Computed values

Task: estimate the r²SCAN+rVV10 result for the band of the rock of CH3 bonded to Si (the highest in wavenumber of 3 such; 2 modes per cell) at the reacting site after the step O-H* + SiMe3(OMe) → O-SiMe2(OMe)* + CH4 on a-SiO₂ (4.1 OH/nm²) (1.5 nm² cell) (remark: such values missed their lab check in r2SCAN+rVV10; one small patch, and a learned potential made the glass; the product may have lower forms).
Answer: min. harmonic freq. in the band 853 cm-1 and highest harmonic frequency in the band 867 cm-1

Q: What does r²SCAN+rVV10 give for Ga-doped m-ZrO₂ (P21/c), 6.25 cat% Ga, with 1.56% compensating O vacancies (clamped to the polar phase's (001) plane at +1% biaxial strain, in its own lowest orientation, one quasi-random Zr30Ga2O63 cell)?
A: The average bond length of Ga is 1.972 Å.

Task: estimate the RPA@PBEsol//r²SCAN+rVV10 result for the reaction H2O(g) → O(surface) + H2(g) on clean GaAs(110) surface after uptake of 17.7 O atoms/nm² (1.35 nm² cell) (remark: r2SCAN+rVV10 missed its lab check on metals; a rebuilt layer, which a real surface needn't reach).
Answer: integral reaction energy at this coverage, averaged from zero coverage 0.03 eV

Task: estimate the DD-PBE0 on HSE06 geometries result for Si on Y's site next to interstitial H in cubic Y2O3 [Ia-3] (charge +1, spin 1/2, on the Y site with 6 O at a mean 2.28 Å, about C1 symmetry, nucleus: O with 1 H at 1.00 Å and 3 Y at 2.26 to 2.37 Å, 3.1 Å from the atom with the most spin) (remark: this charge is never the stable one).
Answer: isotropic hyperfine interaction with the oxygen-17 nucleus -65.9 MHz, anisotropic ¹⁷O hyperfine coupling constant b (A∥ = a + 2b) -15.6 MHz, ¹⁷O quadrupole coupling constant -6.75 MHz and integrated spin magnetization in the atom's Voronoi volume 0.089 electrons

Q: What does DD-PBE0 on HSE06 geometries give for Cl on O's site next to Hf on Al's site in alpha-Al2O3 [R-3c] (charge +1, spin 1/2, about C1 symmetry, nucleus: Cl with 3 Al at 2.13 to 2.27 Å and 1 Hf at 2.37 Å, part of the defect, 2.37 Å from the atom with the most spin) (remark: the isotropic part lacks core polarization)?
A: The isotropic part of the ³⁵Cl hyperfine interaction is -1.62 MHz and the anisotropic HFCC b for ³⁵Cl (A∥ = a_iso + 2b) is 1.40 MHz.

Task: estimate the HSE06 ΔSCF on r²SCAN+rVV10 geometries result for an F atom (bonded to Mo; accepting an H bond from O; one of 4 alike) of intact adsorbed MoF6 on hydroxylated hexagonal La2O3(0001), with 10.0 OH per nm² (coverage 0.83 per nm²) (remark: its lab check passed, but had no case like this; one of several forms of this termination; the surface is metastable, as it has a lower form; a bond of the surface opens; a little less sure, as it converged slowly).
Answer: F 1s binding energy (referenced to the vacuum level of the adsorbate-free surface, calibrated to one measured line) 688.64 eV

Q: What does HSE06 on r²SCAN geometries give for an In atom (with a share of the trapped electrons; neighbours O at 2.10, 2.10 and 2.19 Å; nearest metal In at 3.02 Å; 1.81 Å from the defect) at an O vacancy (charge 0; the missing O was bonded to 2 In and 2 Zn; nearest metals In at 1.8 Å, In at 1.9 Å, Zn at 2.0 Å, Zn at 2.6 Å and Ga at 3.7 Å) in In-Ga-Zn oxide (amorphous, 5:1:6 metal atomic ratio) (remark: such values missed their lab check, which had only other elements; a learned potential made the glass)?
A: The ¹¹⁵In quadrupole coupling C_Q (eQV_zz/h) is -304 MHz and the asymmetry parameter of the nuclear quadrupole interaction is 0.44.

Task: estimate the r2SCAN meta-GGA result for iron on the titanium site (Fe_Ti) in rutile O₂Ti (net spin 4 μB at charge 0 and 5 μB at charge -1) (remark: the carrier changes its orbital on the way; depends on the cell's size; the host also self-traps holes; such barriers missed their lab check, and real ones can be far lower).
Answer: Marcus barrier for hole capture in charge state -1 0.05 eV

Q: What does r²SCAN+rVV10//rev-vdW-DF2 give for O* on Ir(211) with 7.3 pre-adsorbed CO* per nm² (1.09 nm² cell) (remark: the same calculation in rev-vdW-DF2 missed its lab check on clean surfaces; the layer rearranges into a higher form than its reference, and a lower one may exist; the layer has a lower arrangement that the search missed)?
A: The formation energy referenced to gas-phase H₂O and H₂ is 0.30 eV and the adsorption energy relative to that on the clean surface (positive = destabilized) is 0.53 eV.

Task: estimate the r2SCAN meta-GGA result for interstitial cobalt (Coᵢ) in t-HfO₂ (remark: this charge state isn't settled).
Answer: Q_Bader(Co), q = 0 0.45 e and Q_Bader(Co), q = -3 -0.55 e

Q: What does ωB97M-V//r²SCAN+rVV10 give for trisilylamine adsorbed on β-Si3N4(0001) with 6.0 OH and 6.0 NH per nm² (coverage 0.67 per nm², intact) (remark: not checked against measurements; the surface is metastable, as it has a lower form)?
A: The E_ads (negative for stable adsorption) is -0.66 eV.

Task: estimate the LAK with a full core hole on r²SCAN geometries result for an O atom (neighbours Ga at 1.95 Å (which has 5 O), Ga at 2.01 Å (5 O), In at 2.18 Å (6 O), In at 2.42 Å (5 O)) in amorphous In-Ga-Zn oxide (In:Ga:Zn = 2:2:1) (defect-free, quenched sample 5, 1 eV broadening, energy scale calibrated to ZnO's measured peak) (remark: such values missed their lab check; a learned potential made the glass).
Answer: O K-edge XANES onset energy at σ = 0.25 Mb 532.07 eV, O K-edge absorption centroid position in the 528–548 eV window 538.42 eV, oxygen K-edge absorption peak energy (1st of 2 peaks) 533.8 eV and O K-edge photoabsorption peak location (no. 2 of 2) 539.3 eV

Task: estimate the r2SCAN meta-GGA result for an O atom (bonded to 1 In, 1 Ga and 1 Zn; 2.79 Å from the defect) at an O vacancy with one H 2.1 Å away (charge -1; as H on metal; the missing O was bonded to 2 Ga and 1 Zn; the metals nearest to the vacant site are Ga at 1.4 Å, Ga at 1.4 Å, Zn at 2.1 Å, In at 3.1 Å and Zn at 3.1 Å) in amorphous In-Ga-Zn oxide (In:Ga:Zn = 1:1:2) (remark: such values missed their lab check; a learned potential made the glass; metals trap two of the electrons, and in HSE06 such forms are almost never as stable as charge +1).
Answer: ¹⁷O quadrupole coupling C_Q (eQV_zz/h) 5.25 MHz and asymmetry parameter of the nuclear quadrupole interaction 0.18

Task: estimate the r²SCAN+rVV10 result for Zn_5 on W(110)-(2×1)-O (0.5 ML, threefold hollow sites) (lowest heaped or upright form).
Answer: shortest intracluster Zn–Zn distance 2.41 Å, minimum distance to surface O atoms 2.12 Å, Σq_Bader over the cluster atoms 0.81 e, Σm_Hirshfeld over the cluster atoms (spin only) 0.0 μB and E_adh (vs. isolated cluster at its as-adsorbed geometry, positive if bound) 5.88 eV

Task: estimate the r²SCAN+rVV10//rev-vdW-DF2 result for H₂O(ads) → OH(ads) + H(ads) on Ru(101̄5) at a C₂H₅ precoverage of 5.9 nm⁻² (1.35 nm² cell) (remark: the same calculation in rev-vdW-DF2 missed its lab check on clean surfaces' barriers; the layer has a lower arrangement that the search missed; the search may have missed a lower arrangement of the layer; any barrier to entering the layer is left out).
Answer: TS energy vs. gas-phase reactant 0.14 eV

Task: estimate the RPBE at r²SCAN's lattice result for a complex of copper on the zinc site and aluminum on the zinc site (Cu_Zn–Al_Zn) in B4 OZn (charge +1, Cs symmetry).
Answer: ⟨d(Al–O)⟩ over 4 O neighbors of the defect Al 1.789 Å

Q: What does r2SCAN meta-GGA give for a complex of an arsenic vacancy and tellurium on the arsenic site (V_As–Te_As) in CuAu-I ordered As₂GaIn [No. 115] (In and Ga in alternate (001) planes (the real alloy is mostly random), charge 0) (remark: such values missed their lab check; one k-point can split like atoms by about 0.3 eV)?
A: The initial-state As 3d BE shift vs. pristine bulk (one atom at 5.6 Å from the defect center, lower-valued of 2 distinct environments there) is 0.00 eV and the initial-state As 3d core-level binding energy shift relative to the pristine crystal for an atom 5.6 Å from the defect center (higher value of 2 inequivalent site types at that distance) is 0.20 eV.

Q: What does r²SCAN ΔSCF give for an O atom (neighbours Ga at 1.83 Å (which has 3 O), Ga at 1.86 Å (4 O), In at 2.31 Å (6 O); 2.58 Å from the defect) at an O vacancy holding one H (charge -1; as H on metal; the missing O was bonded to 1 In and 2 Ga; nearest metals Ga at 1.7 Å, In at 2.0 Å, Ga at 3.0 Å, Ga at 3.5 Å and Ga at 3.5 Å) in amorphous indium-gallium oxide (1:1 In:Ga) (remark: not checked against measurements; a learned potential made the glass; it may ionize in a larger cell; metals trap two of the electrons, and in HSE06 such forms are almost never as stable as charge +1; includes a lasting rearrangement of the glass; without the cell's charged background, about 0.2 eV higher per unit of positive charge)?
A: The O 1s core-level shift (CLS) from the mean O binding energy in the pristine film is 0.58 eV.

Q: What does r²SCAN+rVV10 give for a free-standing (-111) film of 6 cation layers cut from monoclinic (P21/c) HfO2 (with 2 H2O taken up on each face, doped with 2 Al for Hf and 1 O vacancy per 44 Å² cell, dopants in the outermost cation layer) (remark: not checked against measurements; includes a lasting rearrangement of the host; sensitive to the arrangement of H; the k-mesh can miss a band edge)?
A: The ionization energy (IE) on the side nearer the dopant atoms is 5.71 eV, the ionization energy I of the face farther from the dopants is 6.53 eV, the χ (dopant-side surface) is 1.09 eV, the E_vac − E_CBM at the far surface is 1.91 eV and the calculated band gap E_g (counting any surface states) is 4.62 eV.

Task: estimate the optB88-vdW//rev-vdW-DF2 result for CC(O)CC(CF₃)O* → CCCC(CF₃)O* + O* on Al/Cu-terminated θ-CuAl₂(101) (remark: not checked against measurements; the surface itself rearranges).
Answer: energy change of the surface reaction, each species adsorbed on its own -0.88 eV

Q: What does LAK ΔSCF on r²SCAN geometries give for an O atom (neighbours Ga at 1.88 Å (which has 4 O), In at 2.10 Å (5 O), In at 2.14 Å (5 O); 3.61 Å from the defect) at an O vacancy holding one H (charge -1; as H on metal; the missing O was bonded to 2 In, 1 Ga and 1 Zn; nearest metals In at 1.7 Å, Ga at 2.0 Å, In at 2.4 Å, Zn at 2.7 Å and Zn at 3.4 Å) in InGaZnO₄ in a low-density amorphous state at 4.75 g/cm³ (remark: not checked against measurements; a learned potential made the glass; it may ionize in a larger cell; metals trap two of the electrons, and in HSE06 such forms are almost never as stable as charge +1; without the cell's charged background, about 0.2 eV higher per unit of positive charge)?
A: The O 1s core-level shift (CLS) from the mean O binding energy in the pristine film is -0.34 eV.

Task: estimate the HSE06 hybrid DFT result for ZrO₂:(La,H) in the polar Pca2₁ phase, 3.12% cation-site La and 1.56% anion-site H (stress-free, one quasi-random Zr31LaO63H cell) (remark: not checked against measurements).
Answer: calculated band gap E_g (counting any defect levels) 5.48 eV

Task: estimate the RPBE + harmonic transition-state theory on rescaled rev-vdW-DF2 geometries and vibrations result for outward diffusion of O at the Cu(100) surface (the most weakly bound atom of an adsorbed layer of 5.1 O atoms/nm² (3 per cell), with the others left on the surface, from its most stable site up to 2.15 Å deep to that on the surface) (remark: not checked against measurements).
Answer: rate constant at 200 °C expressed as log₁₀(k/s⁻¹) 8.8, rate constant at 300 °C expressed as log₁₀(k/s⁻¹) 9.5 and rate constant at 400 °C expressed as log₁₀(k/s⁻¹) 10.0

Q: What does r²SCAN+rVV10//rev-vdW-DF2 give for the SiH₂CH₃–H bond-breaking step SiH₃CH₃* → SiH₂CH₃* + H* on Si-terminated NbSi₂(101̄2) with 3.9 N(CH₃)₂ nm⁻² preadsorbed (1.53 nm² cell) (remark: the same calculation in rev-vdW-DF2 missed its lab check on clean surfaces' barriers; an adsorbed state may be short-lived; the layer rearranges into a higher form than its reference, and a lower one may exist)?
A: The forward activation barrier from the adsorbed reactant is 0.18 eV.

Task: estimate the r2SCAN meta-GGA result for H at the Cu(111)/TaN(0001) coincidence interface with N-terminated WC-type TaN (one solute atom per 0.66 nm², matched at 4:3 surface cells, rotated by 30°, TaN strained by -0.6% and -0.6%) (remark: not checked against measurements; an idealized interface, with no sites tried inside the TaN).
Answer: impurity segregation energy at the preferred site with respect to an interstitial position in bulk Cu (negative = exothermic) -0.56 eV

Task: estimate the harmonic transition-state theory on r²SCAN+rVV10//rev-vdW-DF2 result for I elimination, SiI₂OCH(CH₂N(CH₃)₂)(CH₃)* → SiIOCH(CH₂N(CH₃)₂)(CH₃)* + I*, on Ni/Si-terminated NiSi(010) (b < a < c axis convention) (remark: the same calculation in rev-vdW-DF2 missed its lab check on barriers; the surface itself rearranges).
Answer: log10 k_f(200 °C) in s⁻¹ 11.1, log10 k_f(300 °C) in s⁻¹ 11.4 and log10 k_f(400 °C) in s⁻¹ 11.6

Q: What does transition-state theory on ωB97M-V//r²SCAN+rVV10 give for the reaction N-AlMe2* + NH2 → N-AlMe(NH2)* + Me (ligand's substitution by a radical; following N-H* + AlMe3 → N-AlMe2* + CH4; the grafted Al is bonded to one N and one NH2 of the surface) on AlN(10-10), with one NH2 on each top Al and one H on each top N (0.93 nm² cell) (remark: not checked against measurements)?
A: The common logarithm of the rate constant in s⁻¹ for the adsorbed reactant to cross the barrier at 300 °C is 2.5 and the common logarithm of the rate constant in s⁻¹ for the adsorbed reactant to cross the barrier at 400 °C is 4.0.

Q: What does r²SCAN+rVV10//rev-vdW-DF2 give for the Al(CH₃)₂–H bond-breaking step AlH(CH₃)₂* → Al(CH₃)₂* + H* on Al-terminated Al₃Ti(110) with 3.6 CH₃CH(CH₃)O nm⁻² preadsorbed (1.4 nm² cell) (remark: the same calculation in rev-vdW-DF2 missed its lab check on clean surfaces' barriers; the layer rearranges into a higher form than its reference, and a lower one may exist; the barrier may be too low, as DFT didn't follow the whole path)?
A: The TS energy vs. gas-phase reactant is -0.11 eV.

Q: What does r2SCAN meta-GGA give for a complex of a nitrogen self-interstitial and aluminum on the gallium site (Nᵢ–Al_Ga) in wurtzite GaN (charge +3, C3v symmetry, local vibrational mode: the 4th highest of 6, shared by the defect's Al and N, in a phonon gap) (remark: its lab check passed, but had no case like this)?
A: The Δω_harm (¹⁴N → ¹⁵N at the defect N) is -1.6 cm-1.

Task: estimate the BEEF-vdW on rev-vdW-DF2 geometries result for an ordered monolayer of the carboxylic acid C12H25NO2 (R-COOH → RCOO* + ½ H2, R = 11-aminoundecyl) on bare (110)-oriented NiAl surface (3.46 molecules per nm², 2 per cell) (remark: not checked against measurements).
Answer: reaction energy per molecule relative to the uncoated surface and gas-phase molecules (negative = favorable) -2.19 eV and work function Φ of the uncoated substrate 4.89 eV

Q: What does r2SCAN meta-GGA give for a complex of strontium on the zirconium site and fluorine on the oxygen site (Sr_Zr–F_O) in baddeleyite (O₂Zr) (charge -1, on the O site with 3 Zr at 2.05 to 2.16 Å, atom: Sr with 6 O at 2.28 to 2.45 Å and 1 F at 2.31 Å, part of the defect)?
A: The ground-state Bader charge of Sr is 1.59 e.

Q: What does r2SCAN meta-GGA give for an ordered alloy with Be on 1 of 16 Ge sites in Ge [No. 227] (neutral Ge15Be cell of symmetry R3m, in tension along [111], other stresses relaxed)?
A: The volume change at 1% tensile strain is 0.8 %, the volume change at 2.5% tensile strain is 1.7 %, the volume change at 5% tensile strain is 3.0 %, the volume change at 7.5% tensile strain is 4.3 %, the volume change at 10% tensile strain is 6.2 % and the volume change at 12.5% tensile strain is 8.0 %.